Simulation summary

Calculations on CuAlSi (#216) with linear response in PBEsol yield a λ$_{e}$-ph of 0.28.

Calculations on Al$_{2}$BP$_{3}$O$_{12}$ (#1) with r2SCAN meta-GGA (remark: without LO-TO splitting) yield a highest optical phonon frequency at Γ of 1285 cm-1.

Calculations on sodium beryllium phosphate (#14) with HSE06 hybrid DFT yield a theoretical smallest direct gap of 7.45 eV.

With r²SCAN+rVV10, we obtain for LaAg(IO$_{3}$)$_{4}$ (#9) (remark: without LO-TO splitting) a highest optical phonon frequency at Γ of 838 cm-1.

Calculations on TaRhP$_{2}$ (#194) (wavelength: 633, thickness: 10) with r2SCAN meta-GGA yield a lowest principal plasma energy of 3.55 eV, a 633 nm reflectivity of 56 %, a plasmonic figure of merit −ε′/ε″ at 633 nm of 0.06, a lightness L* of 75, a color coordinate a* of 6 and a b* color value (+ yellow, − blue) of 9.

With self-consistent phonons (a learned potential corrected by r²SCAN+rVV10, on DFT's structure as the potential relaxed it when warm), we obtain for RbRhTe$_{2}$ (#166) (temperature: 300) a lowest static phonon frequency in the supercell at 300 K (SCPH, r2SCAN-corrected potential) of 29 cm-1, a static-limit frequency of the lowest-lying mode that doubles the unit cell, from SCPH at 300 K with a machine-learned potential corrected to the r2SCAN level of 29 cm-1, a static ω(Γ) of the lowest optical branch at T = 300 K (SCPH, ML potential corrected to r2SCAN) of 65 cm-1, a static frequency of the lowest zone-center optical phonon, if polar, at 300 K (SCPH, r2SCAN-corrected potential) of 65 cm-1, an anharmonicity score σ^A at 300 K from SCPH using an r2SCAN+rVV10-corrected MLIP of 0.20 and a mean atomic volume at 300 K by SCPH with an r²SCAN-corrected machine-learned force field of 29.28 Å³/atom.

Calculations on K$_{2}$AuSb (#194) with r²SCAN+rVV10 yield a magnetic moment of 0.00 μB per atom.

With r2SCAN meta-GGA, we obtain for BaCdO$_{2}$ (#62) a hole effective mass in the heaviest direction of 7.071 m0 and an energy separation between the highest and second-highest valence bands at the VBM k-point of 0.08 eV.

With r2SCAN meta-GGA, we obtain for Cs$_{4}$K$_{2}$(O$_{2}$)$_{3}$ (#71) an enthalpy of formation of -1.13 eV per atom.

Calculations on sodium tetrabromoaluminate (#19) with at 0 K, r²SCAN+rVV10 yield a largest clamped electro-optic coefficient of 0.38 pm/V, a clamped n³r along the optimal direction of 1.9 pm/V and a maximum clamped n³r/ε (ε along the applied field) of 0.31 pm/V.

Calculations on BaB2Se4 (Cccm) with r²SCAN+rVV10 yield a minimum over directions of the lattice thermal conductivity (LTC) at 300 K using r²SCAN with a dispersion correction of 1.84 W/mK, a proportion of κ$_{L}$ due to wave-like phonon tunnelling at 300 K (Boltzmann equation, r2SCAN) of 4 %, a mean fractional phonon linewidth ⟨Γ/ω⟩ at T = 300 K from vdW-corrected r²SCAN of 1.4 %, a lattice thermal conductivity anisotropy κ$_{max}$/κ$_{min}$ at 300 K (dispersion-corrected r2SCAN) of 4.1, a phonon mean-free-path at a normalised accumulated thermal conductivity of 0.5 at 300 K (Peierls–Boltzmann equation, r²SCAN) of 18.0 nm and an isotope-pure κ$_{ph}$ at T = 300 K, averaged over directions (BTE, r2SCAN) of 4.11 W/mK.

With r2SCAN meta-GGA, we obtain for Li3Be2I7 (C2) a cell volume per atom of 33.5 Å³/atom.